[TASK] oxygen interstitial close to the amorphous SiO₂/amorphous InGaZnO₄ interface, in amorphous InGaZnO₄, 3.0 Å away from interface 2, relaxed coordination 1 × In + 1 × O in charge state +1 and 3 × In in charge state -2 (remark: one site in one model; a metastable level in HSE06; the glass itself may hold the carrier; includes a wider rearrangement of the stack; the same calculation in HSE06 missed its lab check): Fermi level above the amorphous InGaZnO₄ VBM at which charge states 0 and -1 have equal formation energy = 2.06 eV
[DFT (r2SCAN)] V_O–H complex near the a-Al₂O₃/a-InGaZnO₄ interface, z = 2.5 Å into amorphous InGaZnO₄, with z = 0 at interface 2 (remark: one site in one model; one charge is only metastable; the glass itself may hold the carrier; the passivant doesn't stay bonded at the defect; includes a wider rearrangement of the stack; its depth differs with its charge; the same calculation in HSE06 missed its lab check): Fermi level above the amorphous InGaZnO₄ VBM at which charge states +3 and +1 have equal formation energy = 1.87 eV